DFT results

| Compound | Space group | System | Functional | Remark | Formation energy per atom [eV per atom] | expt. |
|---|---|---|---|---|---|---|
| rhombohedral TaIrCuNi3 | R3m, #160 | - | MS-PBEl | - | -0.24 | - |
| tetragonal Mn2FeNi | I-4m2, #119 | - | DFT (PBEsol) | doubtful | -0.04 | - |
| rhombohedral Ni3Si4 | R-3m, #166 | - | hybrid DFT (HSE06) | doubtful: it includes the strain energy of another functional's geometry | -0.39 | - |
| Ba8Mg2InSn | I4/mmm | - | DFT (r2SCAN) | - | -0.26 | - |
| monoclinic NbMo2SSe5 | Cm, #8 | - | rVV10 | - | -0.73 | - |
| TiSnPtSe6 | P312 | sheet, 1 layer | r2SCAN+rVV10 | - | -0.60 | - |
| CoAl | P3m1 | - | DFT (PBEsol) | - | -0.12 | CoAl (ξ): formation enthalpy = -110 kJ/mol |
| cubic ZnPb3Se4 | Pm-3m, #221 | - | optB88-vdW | doubtful: it includes the strain energy of another functional's geometry | -0.48 | - |
| tetragonal Hf2TiGe2 | P4/mbm, #127 | - | DFT (r2SCAN) | - | -0.75 | - |
| tetragonal RuPtNi3Al5 | P4mm, #99 | - | DFT (PBEsol) | - | -0.74 | - |
| rhombohedral AgBr3 | R-3m, #166 | - | DFT-LDA | doubtful: it includes the strain energy of another functional's geometry | -0.42 | - |
| orthorhombic PdPt2AgO6 | Cmmm, #65 | - | MACE-MPA-0 (machine-learned potential) | - | -0.60 | - |
| CdHg6SeTe2S4 | Cm | - | DFT-LDA | doubtful: it includes the strain energy of another functional's geometry | -0.25 | - |
| orthorhombic ZnSnSCl2 | Cmcm, #63 | - | rev-vdW-DF2 | - | -1.00 | - |
| hexagonal BaMo3Se3 | P63/m, #176 | - | hybrid DFT (HSE06) | doubtful: it includes the strain energy of another functional's geometry | -0.95 | - |
| monoclinic Zn4SnPbGe2As8 | C2, #5 | - | DFT-LDA | doubtful: it includes the strain energy of another functional's geometry | -0.08 | - |